PBEsol predicts that Rh self-diffusion along the coincidence interface of Rh(111) with N-terminated wurtzite AlN(000-1) (4:3 heterointerface supercell, azimuthal angle 30°, misfit strain of -0.1% and -0.1% accommodated in AlN) (remark: the same calculation in r2SCAN missed its lab check; an idealized interface) has a formation energy of the Rh vacancy of 0.63 eV.